DFT results

1. β-Si3N4, boron incorporated on the silicon sublattice, -1 charge state, 1 × 10²⁰ defects per cm³, excluding phonon scattering by free carriers: HSE06 (partly with r2SCAN force constants) + T-matrix and Boltzmann transport (remark: the same calculation in r2SCAN missed its lab check on dopants that give free carriers; the defect's scattering is probably a little low; this method makes the pure crystal's conductivity far too high) average rate of phonon scattering by defects at 2 THz from bond-stiffness changes alone 0.045 ns⁻¹, average rate of phonon scattering by defects at 3 THz from bond-stiffness changes alone 0.42 ns⁻¹, average rate of phonon scattering by defects at 4 THz from bond-stiffness changes alone 0.73 ns⁻¹, average rate of phonon scattering by defects at 6 THz from bond-stiffness changes alone 4.2 ns⁻¹, average rate of phonon scattering by defects at 8 THz from bond-stiffness changes alone 18 ns⁻¹, average rate of phonon scattering by defects at 12 THz from bond-stiffness changes alone 40 ns⁻¹
2. 3C-SiC (F-43m), Te on C's site, charge +2, no free-carrier scattering, 1e20 defects/cm³: HSE06 (partly with r2SCAN force constants) + T-matrix and Boltzmann transport (remark: the same calculation in r2SCAN missed its lab check on dopants that give free carriers; the defect's scattering is probably a little low) average rate of phonon scattering by defects at 2 THz from bond-stiffness changes alone 0.082 ns⁻¹, average rate of phonon scattering by defects at 3 THz from bond-stiffness changes alone 0.48 ns⁻¹, average rate of phonon scattering by defects at 4 THz from bond-stiffness changes alone 1.9 ns⁻¹, average rate of phonon scattering by defects at 6 THz from bond-stiffness changes alone 18 ns⁻¹, average rate of phonon scattering by defects at 8 THz from bond-stiffness changes alone 180 ns⁻¹, average rate of phonon scattering by defects at 12 THz from bond-stiffness changes alone 92 ns⁻¹
3. GaAs, carbon incorporated on the gallium sublattice, +1 charge state, 1 × 10²⁰ defects per cm³, excluding phonon scattering by free carriers: HSE06 (partly with r2SCAN force constants) + T-matrix and Boltzmann transport (remark: the same calculation in r2SCAN missed its lab check on dopants that give free carriers; the defect's scattering is probably a little low) average rate of phonon scattering by defects at 0.5 THz from bond-stiffness changes alone 0.0058 ns⁻¹, average rate of phonon scattering by defects at 1 THz from bond-stiffness changes alone 0.13 ns⁻¹, average rate of phonon scattering by defects at 1.5 THz from bond-stiffness changes alone 1.6 ns⁻¹, average rate of phonon scattering by defects at 2 THz from bond-stiffness changes alone 16 ns⁻¹, average rate of phonon scattering by defects at 3 THz from bond-stiffness changes alone 67 ns⁻¹, average rate of phonon scattering by defects at 4 THz from bond-stiffness changes alone 17 ns⁻¹
4. GaN, iron incorporated on the gallium sublattice, defect density 1e20 cm-3, +1 charge state, 4 unpaired spins, electron-phonon scattering not included: HSE06 (partly with r2SCAN force constants) + T-matrix and Boltzmann transport (remark: the same calculation in r2SCAN missed its lab check on dopants that give free carriers; the defect's scattering is probably a little low; leaves out scattering by the defect's spin or reorientation; from a small supercell, whose images affect the defect strongly) average rate of phonon scattering by defects at 1 THz from bond-stiffness changes alone 0.083 ns⁻¹, average rate of phonon scattering by defects at 1.5 THz from bond-stiffness changes alone 0.42 ns⁻¹, average rate of phonon scattering by defects at 2 THz from bond-stiffness changes alone 1.3 ns⁻¹, average rate of phonon scattering by defects at 3 THz from bond-stiffness changes alone 5.9 ns⁻¹, average rate of phonon scattering by defects at 4 THz from bond-stiffness changes alone 15 ns⁻¹, average rate of phonon scattering by defects at 6 THz from bond-stiffness changes alone 31 ns⁻¹
5. α-Ga2O3 (R-3c), arsenic incorporated on the oxygen sublattice, -1 charge state, 1 × 10²⁰ defects per cm³, excluding phonon scattering by free carriers: HSE06 (partly with r2SCAN force constants) + T-matrix and Boltzmann transport (remark: the same calculation in r2SCAN missed its lab check on dopants that give free carriers; the defect's scattering is probably a little low) average rate of phonon scattering by defects at 1.5 THz from bond-stiffness changes alone 35 ns⁻¹, average rate of phonon scattering by defects at 2 THz from bond-stiffness changes alone 180 ns⁻¹, average rate of phonon scattering by defects at 3 THz from bond-stiffness changes alone 180 ns⁻¹, average rate of phonon scattering by defects at 4 THz from bond-stiffness changes alone 140 ns⁻¹, average rate of phonon scattering by defects at 6 THz from bond-stiffness changes alone 150 ns⁻¹, average rate of phonon scattering by defects at 8 THz from bond-stiffness changes alone 190 ns⁻¹
6. m-HfO2, arsenic incorporated on the oxygen sublattice, O site with CN = 3, charge q = -1, As off-site in the optimized geometry, carrier scattering excluded, defect conc. 1E20/cm³: r2SCAN + T-matrix and Boltzmann transport (remark: this method missed its lab check on dopants that give free carriers; the defect's scattering is probably a little low; the host's anharmonic force constants fit less well than usual) average rate of phonon scattering by defects at 1.5 THz from bond-stiffness changes alone 8.9 ns⁻¹, average rate of phonon scattering by defects at 2 THz from bond-stiffness changes alone 61 ns⁻¹, average rate of phonon scattering by defects at 3 THz from bond-stiffness changes alone 94 ns⁻¹, average rate of phonon scattering by defects at 4 THz from bond-stiffness changes alone 91 ns⁻¹, average rate of phonon scattering by defects at 6 THz from bond-stiffness changes alone 140 ns⁻¹, average rate of phonon scattering by defects at 8 THz from bond-stiffness changes alone 150 ns⁻¹
7. alpha-Al2O3 (R-3c), Mo on Al's site, charge +3, no free-carrier scattering, 1e20 defects/cm³: PBEsol (partly with r2SCAN force constants) + T-matrix and Boltzmann transport (remark: the same calculation in r2SCAN missed its lab check on dopants that give free carriers; the defect's scattering is probably a little low) average rate of phonon scattering by defects at 2 THz from bond-stiffness changes alone 1.7 ns⁻¹, average rate of phonon scattering by defects at 3 THz from bond-stiffness changes alone 10 ns⁻¹, average rate of phonon scattering by defects at 4 THz from bond-stiffness changes alone 44 ns⁻¹, average rate of phonon scattering by defects at 6 THz from bond-stiffness changes alone 250 ns⁻¹, average rate of phonon scattering by defects at 8 THz from bond-stiffness changes alone 210 ns⁻¹, average rate of phonon scattering by defects at 12 THz from bond-stiffness changes alone 200 ns⁻¹
8. cubic diamond (C), oxygen interstitial, defect conc. 1E20/cm³, charge 0: PBEsol (partly with r2SCAN force constants) + T-matrix and Boltzmann transport (remark: the same calculation in r2SCAN missed its lab check; from a small supercell, whose images affect the defect strongly) average rate of phonon scattering by defects at 4 THz from bond-stiffness changes alone 0.074 ns⁻¹, average rate of phonon scattering by defects at 6 THz from bond-stiffness changes alone 0.59 ns⁻¹, average rate of phonon scattering by defects at 8 THz from bond-stiffness changes alone 5.0 ns⁻¹, average rate of phonon scattering by defects at 12 THz from bond-stiffness changes alone 77 ns⁻¹, average rate of phonon scattering by defects at 16 THz from bond-stiffness changes alone 63 ns⁻¹, average rate of phonon scattering by defects at 24 THz from bond-stiffness changes alone 77 ns⁻¹
9. ZnInGaO4 (R3m), Nb on Zn's site, ordered model, charge +3, no free-carrier scattering, 1e20 defects/cm³: r2SCAN + T-matrix and Boltzmann transport (remark: this method missed its lab check on dopants that give free carriers; the defect's scattering is probably a little low; the real, disordered material conducts heat much less well) average rate of phonon scattering by defects at 0.5 THz from bond-stiffness changes alone 0.10 ns⁻¹, average rate of phonon scattering by defects at 1 THz from bond-stiffness changes alone 2.0 ns⁻¹, average rate of phonon scattering by defects at 1.5 THz from bond-stiffness changes alone 20 ns⁻¹, average rate of phonon scattering by defects at 2 THz from bond-stiffness changes alone 160 ns⁻¹, average rate of phonon scattering by defects at 3 THz from bond-stiffness changes alone 71 ns⁻¹, average rate of phonon scattering by defects at 4 THz from bond-stiffness changes alone 90 ns⁻¹
10. AlN, sulfur incorporated on the nitrogen sublattice, +1 charge state, 1 × 10²⁰ defects per cm³, excluding phonon scattering by free carriers: r2SCAN + T-matrix and Boltzmann transport (remark: this method missed its lab check on dopants that give free carriers; the defect's scattering is probably a little low) average rate of phonon scattering by defects at 2 THz from bond-stiffness changes alone 0.12 ns⁻¹, average rate of phonon scattering by defects at 3 THz from bond-stiffness changes alone 0.78 ns⁻¹, average rate of phonon scattering by defects at 4 THz from bond-stiffness changes alone 3.5 ns⁻¹, average rate of phonon scattering by defects at 6 THz from bond-stiffness changes alone 89 ns⁻¹, average rate of phonon scattering by defects at 8 THz from bond-stiffness changes alone 89 ns⁻¹, average rate of phonon scattering by defects at 12 THz from bond-stiffness changes alone 61 ns⁻¹
11. zincblende Ge0.5Si0.5, sodium interstitial, ordered structure, +1 charge state, defect concentration 1×10²⁰ cm⁻³, electron-phonon scattering neglected: PBEsol (partly with r2SCAN force constants) + T-matrix and Boltzmann transport (remark: the same calculation in r2SCAN missed its lab check on dopants that give free carriers; the real, disordered material conducts heat much less well) average rate of phonon scattering by defects at 0.5 THz from bond-stiffness changes alone 0.0039 ns⁻¹, average rate of phonon scattering by defects at 1 THz from bond-stiffness changes alone 0.071 ns⁻¹, average rate of phonon scattering by defects at 1.5 THz from bond-stiffness changes alone 0.46 ns⁻¹, average rate of phonon scattering by defects at 2 THz from bond-stiffness changes alone 3.5 ns⁻¹, average rate of phonon scattering by defects at 3 THz from bond-stiffness changes alone 59 ns⁻¹, average rate of phonon scattering by defects at 4 THz from bond-stiffness changes alone 84 ns⁻¹
12. ZnO, hydrogen incorporated on the oxygen sublattice, +1 charge state, 1 × 10²⁰ defects per cm³, excluding phonon scattering by free carriers: HSE06 (partly with r2SCAN force constants) + T-matrix and Boltzmann transport (remark: the same calculation in r2SCAN missed its lab check on dopants that give free carriers; the defect's scattering is probably a little low; the longest shear waves are probably too slow; rough, as an atom is too loosely held to be harmonic) average rate of phonon scattering by defects at 0.5 THz from bond-stiffness changes alone 0.11 ns⁻¹, average rate of phonon scattering by defects at 1 THz from bond-stiffness changes alone 71 ns⁻¹
13. diamond cubic Si (Fd-3m), interstitial Fe, charge +1, 3 unpaired electrons, no free-carrier scattering, 1e20 defects/cm³: HSE06 (partly with r2SCAN force constants) + T-matrix and Boltzmann transport (remark: the same calculation in r2SCAN missed its lab check on dopants that give free carriers; leaves out scattering by the defect's spin or reorientation; rough, as its electronic state depends on the k-points) average rate of phonon scattering by defects at 1 THz from bond-stiffness changes alone 0.034 ns⁻¹, average rate of phonon scattering by defects at 1.5 THz from bond-stiffness changes alone 0.20 ns⁻¹, average rate of phonon scattering by defects at 2 THz from bond-stiffness changes alone 0.79 ns⁻¹, average rate of phonon scattering by defects at 3 THz from bond-stiffness changes alone 24 ns⁻¹, average rate of phonon scattering by defects at 4 THz from bond-stiffness changes alone 68 ns⁻¹, average rate of phonon scattering by defects at 6 THz from bond-stiffness changes alone 50 ns⁻¹
14. bixbyite In2O3 (Ia-3), selenium incorporated on the oxygen sublattice, defect conc. 1E20/cm³, charge 0: r2SCAN + T-matrix and Boltzmann transport (remark: this method missed its lab check) average rate of phonon scattering by defects at 0.5 THz from bond-stiffness changes alone 0.042 ns⁻¹, average rate of phonon scattering by defects at 1 THz from bond-stiffness changes alone 0.69 ns⁻¹, average rate of phonon scattering by defects at 1.5 THz from bond-stiffness changes alone 4.3 ns⁻¹, average rate of phonon scattering by defects at 2 THz from bond-stiffness changes alone 24 ns⁻¹, average rate of phonon scattering by defects at 3 THz from bond-stiffness changes alone 78 ns⁻¹, average rate of phonon scattering by defects at 4 THz from bond-stiffness changes alone 77 ns⁻¹
15. ZnSe, magnesium incorporated on the zinc sublattice, defect conc. 1E20/cm³, charge 0: PBEsol (partly with r2SCAN force constants) + T-matrix and Boltzmann transport (remark: the same calculation in r2SCAN missed its lab check) average rate of phonon scattering by defects at 0.5 THz from bond-stiffness changes alone 0.014 ns⁻¹, average rate of phonon scattering by defects at 1 THz from bond-stiffness changes alone 0.40 ns⁻¹, average rate of phonon scattering by defects at 1.5 THz from bond-stiffness changes alone 8.8 ns⁻¹, average rate of phonon scattering by defects at 2 THz from bond-stiffness changes alone 18 ns⁻¹, average rate of phonon scattering by defects at 3 THz from bond-stiffness changes alone 3.7 ns⁻¹
16. MgO (Fm-3m), As on O's site, charge -1, no free-carrier scattering, 1e20 defects/cm³: HSE06 (partly with r2SCAN force constants) + T-matrix and Boltzmann transport (remark: the same calculation in r2SCAN missed its lab check on dopants that give free carriers; the defect's scattering is probably a little low) average rate of phonon scattering by defects at 2 THz from bond-stiffness changes alone 0.42 ns⁻¹, average rate of phonon scattering by defects at 3 THz from bond-stiffness changes alone 3.3 ns⁻¹, average rate of phonon scattering by defects at 4 THz from bond-stiffness changes alone 22 ns⁻¹, average rate of phonon scattering by defects at 6 THz from bond-stiffness changes alone 440 ns⁻¹, average rate of phonon scattering by defects at 8 THz from bond-stiffness changes alone 190 ns⁻¹, average rate of phonon scattering by defects at 12 THz from bond-stiffness changes alone 280 ns⁻¹